{"compound": "gas-phase reaction Co(MeCp)(chd) + NH3 → Co(NH2)(chd) + MeCpH", "system": "chd: 1,3-cyclohexadiene", "method": "CCSD(T)//PBE0-D3(BJ)", "remark": "not checked against measurements; the saddle lies below the separated products; a large T1 diagnostic; the products need a change of spin; the barrier from the reactants' complex may be much higher", "one-step activation enthalpy at 298 K relative to the separated reactants [kJ/mol]": 215.8}
{"compound": "the gas-phase reaction Fe(acac)3 + NH3 → Fe(NH2)(acac)2 + Hacac", "system": "acac: acetylacetonato", "method": "ωB97M(2)//PBE0-D3(BJ)", "remark": "not checked against measurements; the saddle lies below the separated products; a ground state's spin is unsure; a lower saddle may have been missed; the barrier from the reactants' complex may be much higher", "one-step activation enthalpy at 298 K relative to the separated reactants [kJ/mol]": 83.4}
{"compound": "gas-phase ligand exchange between RhCl(PF3)2 and Si2H6 to form RhH(PF3)2 and SiH3SiH2Cl", "method": "PBE0-D3(BJ)//ωB97X-D3(BJ)", "remark": "not checked against measurements; the saddle lies below the separated products", "enthalpy of the singlet transition state relative to the separated reactants at 298 K [kJ/mol]": -69.5}
{"compound": "gas-phase reaction TiCp2Et2 → TiCp2HEt + C2H4", "method": "PBE0-D3(BJ)", "remark": "not checked against measurements", "single-step enthalpy barrier at 298 K [kJ/mol]": 132.5, "activation entropy ΔS‡ at T = 298 K and p = 1 bar for a single step [J/(mol K)]": -3}
{"compound": "gas-phase reaction SiMe3(NiPr2) → SiMe3(NHiPr) + propene", "method": "CCSD(T)//PBE0-D3(BJ)", "remark": "not checked against measurements", "single-step enthalpy barrier at 298 K [kJ/mol]": 281.0}
{"compound": "gas-phase silyl group transfer between Nb(CH3O)5 and Si2H6 producing Nb(CH3O)4(SiH3) and SiH3OCH3", "method": "ωB97M-V//ωB97X-D3(BJ)", "remark": "not checked against measurements", "enthalpy of the singlet transition state relative to the separated reactants at 298 K [kJ/mol]": 74.1}
{"compound": "gas-phase reaction MoOCl4 + Si(NH2)(OSiH3)3 → Mo(OSi(OSiH3)3)(NH2)Cl4", "system": "second reactant: a molecular model of an amino group on oxide; surface modeled: silicon oxynitride", "method": "PW6B95-D3(BJ)//ωB97X-D3(BJ) (ωB97X-V for some structures)", "remark": "not checked against measurements", "enthalpy of the singlet transition state relative to the separated reactants at 298 K [kJ/mol]": 65.0}
{"compound": "RhCl(CO)2 + CH3CH(CH3)OH → Rh(CH3CH(CH3)O)(CO)2 + HCl (protonolysis, gas phase)", "method": "CCSD(T)//ωB97X-D3(BJ)", "remark": "the same calculation in ωB97M-V missed its lab check on activation energies; the saddle lies below the separated products; its basis overbinds saddles with such heavy atoms, so the barrier is probably too low", "enthalpy of the singlet transition state relative to the separated reactants at 298 K [kJ/mol]": 18.0}
{"compound": "the gas-phase reaction WF4 + NH3 → WF3(NH2) + HF", "method": "r2SCAN-D4//PBE0-D3(BJ)", "remark": "not checked against measurements; the saddle lies below the separated products; the barrier from the reactants' complex may be much higher", "one-step activation enthalpy at 298 K relative to the separated reactants [kJ/mol]": 44.6}
{"compound": "gas-phase reaction SiPh(OMe)3 + H2O → Si(OH)(OMe)3 + C6H6", "method": "r2SCAN-D4//PBE0-D3(BJ)", "remark": "not checked against measurements; the barrier from the reactants' complex may be much higher", "one-step activation enthalpy at 298 K relative to the separated reactants [kJ/mol]": 124.6}
{"compound": "gas-phase reaction Ir(allyl)(CO)2 + NH3 → Ir(NH2)(CO)2 + propene", "method": "r2SCAN-D4//PBE0-D3(BJ)", "remark": "not checked against measurements; the saddle lies below the separated products; the barrier from the reactants' complex may be much higher", "one-step activation enthalpy at 298 K relative to the separated reactants [kJ/mol]": 36.9}
{"compound": "gas-phase reaction SiH3OH → SiHOH + H2", "method": "optB88-vdW//PBE0-D3(BJ)", "remark": "the same calculation in ωB97M-V missed its lab check on main-group barriers", "single-step activation enthalpy at 298 K [kJ/mol]": 242.8}
{"compound": "gas-phase reaction Se(NEt2)2 → SeH(NEt2) + EtN=CHMe", "method": "CCSD(T)//PBE0-D3(BJ)", "remark": "not checked against measurements", "single-step enthalpy barrier at 298 K [kJ/mol]": 194.7}
{"compound": "gas-phase reaction Te(OiPr)2 + H2O → Te(OH)(OiPr) + iPrOH", "method": "PBE0-D3(BJ)", "remark": "not checked against measurements; the barrier from the reactants' complex may be much higher", "one-step activation enthalpy at 298 K relative to the separated reactants [kJ/mol]": 51.8, "entropy of activation at 298 K and 1 bar (elementary step, from separated reactants) [J/(mol K)]": -157}
{"compound": "the gas-phase reaction In(NEt2)3 + H2S → In(NEt2)2(SH) + HNEt2", "method": "r2SCAN-D4//ωB97M-V", "remark": "not checked against measurements; the reactants first form a complex; the barrier from the reactants' complex may be much higher", "one-step activation enthalpy at 298 K relative to the separated reactants [kJ/mol]": -41.0}
{"compound": "the gas-phase reaction Mg(NEt2)2 → MgH(NEt2) + EtN=CHMe", "method": "ωB97M-V//PBE0-D3(BJ)", "remark": "not checked against measurements; the saddle lies below the separated products", "single-step enthalpy barrier at 298 K [kJ/mol]": 125.3, "ΔG^‡ for one step at 298 K, 1 bar [kJ/mol]": 126, "ΔG^‡ for one step at 500 K, 1 bar [kJ/mol]": 125, "ΔG^‡ for one step at 700 K, 1 bar [kJ/mol]": 124}
{"compound": "the gas-phase reaction BEt3 + HF → BEt2F + C2H6", "method": "r2SCAN-D4//PBE0-D3(BJ)", "remark": "not checked against measurements; the barrier from the reactants' complex may be much higher", "one-step activation enthalpy at 298 K relative to the separated reactants [kJ/mol]": 56.8}
{"compound": "the gas-phase reaction HCl + cyclo[OSiH2OSiH2] → HOSiH2OSiH2Cl", "system": "second reactant: a molecular model of a siloxane ring of two Si; surface modeled: silica", "method": "ωB97M-V//ωB97X-D3(BJ)", "remark": "not checked against measurements; part of the path wasn't followed, so the barrier may be higher", "enthalpy of the singlet transition state relative to the separated reactants at 298 K [kJ/mol]": 36.1}
{"compound": "gas-phase proton-transfer reaction SiH2Cl2 + HCOOH → SiH2ClOCHO + HCl", "method": "ωB97M-V//ωB97X-D3(BJ)", "remark": "this method missed its lab check on activation energies", "enthalpy of the singlet transition state relative to the separated reactants at 298 K [kJ/mol]": 60.5}
{"compound": "gas-phase reaction Hdmap → CH3N(CH3)CH2CHCH2 + H2O", "system": "Hdmap: 1-dimethylamino-2-propanol", "method": "rev-vdW-DF2//PBE0-D3(BJ)", "remark": "the same calculation in ωB97M-V missed its lab check on main-group barriers", "single-step activation enthalpy at 298 K [kJ/mol]": 239.9}
{"compound": "gas-phase silylation Al(CH3CH(CH3)O)(CH3)2 + SiH4 → Al(CH3CH(CH3)O)(SiH3)(CH3) + CH4", "method": "CCSD(T)//ωB97X-D3(BJ)", "remark": "not checked against measurements", "enthalpy of the singlet transition state relative to the separated reactants at 298 K [kJ/mol]": 156.3}
{"compound": "gas-phase protolysis Ni(CH2CHCH2)Cp + HCl → NiCpCl + CH3CHCH2", "method": "r2SCAN-D4//ωB97X-D3(BJ)", "remark": "the same calculation in ωB97M-V missed its lab check on activation energies", "Δ‡H at 298 K (triplet PES, referenced to separated reactants) [kJ/mol]": 99.5}
{"compound": "gas-phase reaction AlH2F → AlF + H2", "method": "ωB97M(2)//ωB97M-V", "remark": "the same calculation in ωB97M-V missed its lab check on main-group barriers; the program warned about an electronic state", "single-step activation enthalpy at 298 K [kJ/mol]": 356.7}
{"compound": "gas-phase reaction Al(NEtMe)3 → Al(NHMe)(NEtMe)2 + C2H4", "method": "ωB97M(2)//PBE0-D3(BJ)", "remark": "not checked against measurements", "single-step enthalpy barrier at 298 K [kJ/mol]": 283.8}
{"compound": "the gas-phase protolysis WH2Cp2 + HI → WH2CpI + CpH", "method": "ωB97M-V//ωB97X-D3(BJ)", "remark": "this method missed its lab check on activation energies; the saddle lies below the separated products", "enthalpy of the singlet transition state relative to the separated reactants at 298 K [kJ/mol]": 89.3}
{"compound": "gas-phase reaction SiMe3Cl + H2O → SiMe3(OH) + HCl", "method": "CCSD(T)//PBE0-D3(BJ)", "remark": "not checked against measurements; the barrier from the reactants' complex may be much higher", "one-step activation enthalpy at 298 K relative to the separated reactants [kJ/mol]": 108.2}
{"compound": "gas-phase reaction SiHMe(OEt)2 → SiH2Me(OEt) + MeCHO", "method": "r2SCAN-D4//PBE0-D3(BJ)", "remark": "not checked against measurements", "single-step enthalpy barrier at 298 K [kJ/mol]": 258.6}
{"compound": "gas-phase silyl group transfer between Al(C2H5)3 and SiH4 producing Al(C2H5)2(SiH3) and C2H6", "method": "CCSD(T)//ωB97X-D3(BJ)", "remark": "not checked against measurements", "enthalpy of the singlet transition state relative to the separated reactants at 298 K [kJ/mol]": 122.2}
{"compound": "the gas-phase reaction ZnH2 + HF → ZnHF + H2", "method": "ωB97M(2)//PBE0-D3(BJ)", "remark": "not checked against measurements; the barrier from the reactants' complex may be much higher", "one-step activation enthalpy at 298 K relative to the separated reactants [kJ/mol]": 33.7}
{"compound": "gas-phase reaction Sb(NMe2)3 + H2O → Sb(NMe2)2(OH) + HNMe2", "method": "ωB97M-V//PBE0-D3(BJ)", "remark": "not checked against measurements; the barrier from the reactants' complex may be much higher", "one-step activation enthalpy at 298 K relative to the separated reactants [kJ/mol]": 21.9, "activation Gibbs energy ΔG‡ at 298 K and 1 bar for a single step, with separated reactants as the zero of energy [kJ/mol]": 68, "activation Gibbs energy ΔG‡ at 500 K and 1 bar for a single step, with separated reactants as the zero of energy [kJ/mol]": 99, "activation Gibbs energy ΔG‡ at 700 K and 1 bar for a single step, with separated reactants as the zero of energy [kJ/mol]": 129}
{"compound": "the gas-phase reaction Rh(EtCp)(chd) + H2 → RhH(chd) + EtCpH", "system": "chd: 1,3-cyclohexadiene", "method": "ωB97M(2)//PBE0-D3(BJ)", "remark": "not checked against measurements; the saddle lies below the separated products; oxidative addition wasn't searched", "one-step activation enthalpy at 298 K relative to the separated reactants [kJ/mol]": 201.3}
{"compound": "the gas-phase reaction NH3 + SiF(OSiH3)3 → HF + Si(NH2)(OSiH3)3", "system": "second reactant: a molecular model of a fluoride; surface modeled: silica", "method": "r2SCAN-D4//ωB97X-D3(BJ)", "remark": "not checked against measurements; the saddle lies below the separated products", "enthalpy of the singlet transition state relative to the separated reactants at 298 K [kJ/mol]": 83.1}